r²SCAN gives Sr3TiRuO7 (space group I4mm) a field gradient Vzz (Ti) of -0.20 ×10²¹ V/m², a field gradient's asymmetry (Ti) of 0.00, a quadrupole coupling size (Ti) of 1.18 MHz, a highest NQR line (Ti) of 0.253 MHz, a field gradient Vzz (Ru) of -3.77 ×10²¹ V/m² and a field gradient's asymmetry (Ru) of 0.00.